First-principles data

Crystal	Method	Remark	Reaction threshold energy from thermochemistry at 0 K [eV]
gas-phase ion-pair formation e⁻ + SiMe2(SMe) → SiMe2⁺ + SMe⁻ + e⁻	PBE0-D3(BJ)//ωB97X-D3(BJ)	not checked against measurements	8.74
reaction Si(SiH₃)F(g) + e⁻ → Si(SiH₃)⁺(g) + F(g) + 2e⁻	r²SCAN-D4//ωB97X-D3(BJ)	not checked against measurements	13.74
gas-phase dissociative ionization e⁻ + ZnMe(NCO) → Zn(NCO) + CH3⁺ + 2 e⁻	PBE0-D3(BJ)//ωB97X-D3(BJ)	not checked against measurements	13.23
the gas-phase dissociative ionization e⁻ + NbO(OMe) → Nb(OMe) + O⁺ + 2 e⁻	r²SCAN-D4//ωB97X-D3(BJ)	not checked against measurements	21.22
gas-phase dissociative electron attachment e⁻ + AsCl2(NHMe) → AsCl2⁻ + NHMe	CCSD(T)//ωB97X-D3(BJ)	not checked against measurements; a ground state's spin is unsure	1.05
gas-phase reaction e + ZrOF → ZrF + O⁺ + 2e	B2GP-PLYP-D3(BJ)//ωB97X-D3(BJ)	not checked against measurements; a ground state's spin is unsure; spin-contaminated	21.49
the gas-phase dissociative ionization e⁻ + NiBr → Ni + Br⁺ + 2 e⁻	PBE0-D3(BJ)//ωB97X-D3(BJ)	not checked against measurements; includes a large, rough spin-orbit shift	15.06
reaction Ru(CO)(PH₃)(g) + e⁻ → Ru(PH₃)⁺(g) + CO(g) + 2e⁻	B2GP-PLYP-D3(BJ)//ωB97X-D3(BJ)	not checked against measurements; a ground state's spin is unsure	8.57